Computed values

HSE06 predicts that the H-decorated V_O near the interface between Al2O3 and GaN(0001) (1.1 Å from the Ga-face GaN (0001) interface (interface 1) into the amorphous Al2O3) (remark: one site in one model; the passivant doesn't stay bonded at the defect; includes a wider rearrangement of the stack; this method missed its lab check) has a +3/+1 CTL relative to the GaN VBM of 1.33 eV.

HISS gives a Ga dangling bond (backed by three N) with added SH near the interface of Al2SiO5 on GaN(0001) (0.8 Å into the GaN from interface 1, the Ga face, (0001), of GaN against Al2SiO5) (remark: one site in one model; a lower structure may be missing; the passivant also bonds to other atoms; a nearby site is lower; a lower state of another sort isn't counted; includes a wider rearrangement of the stack; its depth differs with its charge; the same calculation in HSE06 missed its lab check) a +2/0 CTL relative to the GaN VBM of 2.42 eV.

r2SCAN predicts that Ga-on-Si substitution near the SiO2/polar GaN interfaces (2.0 Å deep in a-SiO2 on N-face GaN (000-1), interface 2, 1 N + 3 O neighbours) (remark: one site in one model; the same calculation in HSE06 missed its lab check) has a 0/-1 CTL relative to the GaN VBM of 0.62 eV.

HISS gives an N vacancy with added H and F near the interface of Si3N4 on the polar faces of GaN (1.2 Å from the Ga-face GaN (0001) interface (interface 1) into the amorphous Si3N4) (remark: one site in one model; one charge is only metastable; the same calculation in HSE06 missed its lab check) a +1/0 CTL relative to the GaN VBM of 5.17 eV and a +1/-1 CTL relative to the GaN VBM of 4.14 eV.

TASK predicts that a Ga-site vacancy close to the HfO2/GaN(0001) interface (4.2 Å into the GaN from interface 2 (N-face (000-1) GaN against HfO2), site bonded to 4 N) (remark: one site in one model; a metastable level in HSE06; the defect moves or rebonds away from this site; includes a wider rearrangement of the stack; the same calculation in HSE06 missed its lab check) has a +3/+2 CTL relative to the GaN VBM of 1.54 eV and a +3/0 CTL relative to the GaN VBM of 0.72 eV.

HSE06 gives near-interface Ga vacancy in a pseudomorphic Al0.5Ga0.5N/GaN(0001) heterostructure (4.2 Å into the GaN from interface 2 (N-face (000-1) GaN against Al0.5Ga0.5N), site bonded to 4 N) (remark: one site in one model; the defect moves or rebonds away from this site; this method missed its lab check) a +4/+3 CTL relative to the GaN VBM of 0.17 eV, a trap depth below the GaN conduction band edge, +4/+3 transition of 3.04 eV, a +4/+3 CTL relative to the Al0.5Ga0.5N VBM of 0.44 eV, a trap depth below the Al0.5Ga0.5N conduction band edge, +4/+3 transition of 3.71 eV, a +3/0 CTL relative to the GaN VBM of 0.86 eV and a trap depth below the GaN conduction band edge, +3/0 transition of 2.35 eV.